Simulation summary

Within DFT (LDA), BaSrCdAs<sub>2</sub> (space group Cmc2<sub>1</sub>) ((001) in-plane biaxial strain of -2%) is found to have a calculated band gap of 0.4 eV.
Within DFT-HSE06, InAl3P2Sb2 (space group Cm) (-2% biaxial strain in the (001) plane) is found to have a lattice constant a of 13.47 Å, a lattice constant b of 4.106 Å, a lattice constant c of 7.355 Å, a density of 4.139 g/cm³, a mean distance to the nearest neighbour of 2.449 Å and a shortest distance from Al to its first shell of neighbours of 2.350 Å.
NiCu<sub>2</sub>Ag (space group P2/m) was studied in EAM (force field), where its bulk modulus equals 114 GPa.
Within PET-OMat-S (machine-learned potential), ZrZnIn<sub>2</sub> (space group P4/mmm) is found to have a lowest optical phonon at the zone centre (negative if imaginary) of 95.93 cm⁻¹.
AlInO<sub>2</sub> (space group I4mm) (+2% uniaxial deformation along [110]) was studied in DFT-r2SCAN, where its static permittivity equals 10.
Within HSEsol, Y2SH4 (space group R-3m) is found to have a calculated smallest direct gap of 1.922 eV.
Mg2Cd (space group C2/c) was studied in DFT-HSE06, where its density of states within about 0.2 eV of the Fermi level equals 0.270 states/eV per atom.
Ti<sub>2</sub>N<sub>2</sub>O (space group I4/mmm) (in the Hf<sub>2</sub>N<sub>2</sub>O lattice) was studied in DFT-PBEsol, where its lowest optical phonon at the zone centre (negative if imaginary) equals -147.8 cm⁻¹.
Within HISS, Ga2Al2As3Sb (space group C2) is found to have a bulk modulus of 74 GPa.
Within DFT-r2SCAN, ZnHg<sub>3</sub>SSe<sub>2</sub>Te (space group Pmm2) is found to have a volume of 28 Å³ per atom.
Be<sub>2</sub>Cd<sub>3</sub>SSe<sub>4</sub> (space group Imm2) was studied in DFT-PBEsol, where its static permittivity equals 10.
Within DFT-HSE06, Ti<sub>4</sub>AlSiC<sub>2</sub> (space group P-6m2) is found to have a density of states within about 0.2 eV of the Fermi level of 0.293 states/eV per atom.
Within r2SCAN+D4, Hg<sub>3</sub>SSe<sub>2</sub> (space group P3m1) (at a pressure of 4 GPa) is found to have a volume of 26 Å³ per atom.
Within DFT-HSE06, CdIn2SiN4 (space group I-42m) (at 15 GPa) is found to have a volume of 13 Å³ per atom.
SnGe (space group Imm2) (+3.38% shear strain between [010] and [100]) was studied in SOGGA (remark: without LO-TO splitting), where its top optical phonon equals 250 cm⁻¹.
NbNiCo<sub>4</sub> (space group F-43m) was studied in DFT-r2SCAN, where its density equals 8.937 g/cm³, its mean distance to the nearest neighbour equals 2.468 Å, its lattice constant a equals 6.603 Å and its mean distance from the Nb site to its 16 nearest neighbours equals 2.768 Å.
Within sX-LDA, K<sub>2</sub>TlInCl<sub>8</sub> (space group I-4) is found to have a calculated band gap of 3.6 eV.
Within vdW-DF-C09, Mg<sub>3</sub>Rh<sub>2</sub>PdIn<sub>3</sub> (space group P-62m) (remark: doubtful: it includes the strain energy of another functional's geometry) is found to have an energy of formation of -0.4 eV per atom.
zinc-blende MgO was studied in evGW0@PBEsol, where its calculated band gap equals 6.3 eV. Measurements on MgO (Fm-3m) find a band gap of 7.6 eV.
LaYSc<sub>2</sub>Au<sub>4</sub>Si<sub>4</sub> (space group C2/m) was studied in DFT-PBEsol, where its lowest optical phonon at the zone centre (negative if imaginary) equals -125.4 cm⁻¹.
half-Heusler NbIrSn ((001) in-plane biaxial strain of +0.8%) was studied in MACE-MPA-0 (machine-learned potential), where its energy relative to the unstrained cell equals 1.743 meV/atom and its mean in-plane stress, positive in tension equals 1.705 GPa.
Within MACE-MPA-0 (machine-learned potential), LaCd (space group Cmcm) is found to have an energy of formation of -0.3 eV per atom.
In<sub>5</sub>GaP<sub>2</sub>Sb<sub>4</sub> (space group Cm) was studied in DFT-PBEsol, where its transverse speed of sound in a polycrystal equals 2.113 km/s and its elastic Debye temperature equals 225.2 K.
HfZrGe<sub>2</sub>O<sub>8</sub> (space group I-4m2) was studied in DFT-PBEsol, where its volume equals 12 Å³ per atom.
NaGaSeTe (space group I2<sub>1</sub>2<sub>1</sub>2<sub>1</sub>) was studied in SevenNet-0 (machine-learned potential), where its shear modulus (Hill average) equals 4.90 GPa, its Young's modulus (Hill average) equals 13.52 GPa, its Poisson's ratio (Hill average) equals 0.380, its longitudinal speed of sound in a polycrystal equals 2.503 km/s, its transverse speed of sound in a polycrystal equals 1.101 km/s and its elastic Debye temperature equals 118.1 K.
Within DFT-r2SCAN, Zn<sub>4</sub>S<sub>2</sub>SeTe (space group P3m1) is found to have a calculated smallest direct gap of 0.809 eV.
CaGeF<sub>6</sub> (space group Fm-3m) was studied in DD-r2SCANH, where its calculated smallest direct gap equals 13.50 eV.
SrTiIrGa (space group F-43m) was studied in DFT-PBEsol (remark: without LO-TO splitting), where its top optical phonon equals 217 cm⁻¹.
Within DFT-PBEsol, BaSiTeO<sub>6</sub> (space group P-6c2) (remark: without LO-TO splitting) is found to have a top optical phonon of 789 cm⁻¹.
Within B1WC, SiGe (space group Amm2) is found to have a calculated band gap of 1.2 eV. In experiments on Si0.5Ge0.5 (alloy, amorphous), the optical gap is 1.45 eV (film, hydrogenated a-Si,Ge:H, about 50 at.% Ge, glow discharge, Tauc plot).
B19 TiAu (space group Pmma) (+1.5% biaxial strain in the (001) plane) was studied in r2SCAN+SOC (remark: doubtful: the average over energy may be far from the value at the Fermi level itself, and can even change the other way), where its density of states within about 0.2 eV of the Fermi level equals 0.746 states/eV per atom.
Within DFT-PBEsol, CsInBr<sub>3</sub> (space group Imm2) is found to have a static permittivity of 6.